compound; space group; case; functional; remark; substitution energy E_sub [eV]
CoMn2O6; -; Fe_Mn defect in a sheet, substitution level 1/8; PBEsol; -; 1.4
Sc2TiSnN; P4/mmm; V substituting for Sc, 1 in 12; PBEsol; -; 1.6
fcc Cu; -; Cd_Cu defect, substitution level 1/27; N12; doubtful; 0.4
Y2Sc3In2N7; R3m; O substituting for N (site 3 of 7), 1 in 21; SevenNet-l3i5 (machine-learned potential); -; -2.9
Ag3PS4; Pmn2_1; Ga_Ag defect (site 1 of 2), substitution level 1/12; PBEsol; -; 0.2
Cd6MgTe7; Cm; Zn_Cd defect (site 3 of 3), substitution level 1/12; MACE-MPA-0 (machine-learned potential); -; 0.1
GeHf2; I4/mcm; Cd_Ge defect, substitution level 1/8; r2SCAN; -; 2.8
Mo3Ir; Pm-3n; Bi substituting for Mo, 1 in 24; HSE06; doubtful: it includes the strain energy of another functional's geometry; 2.1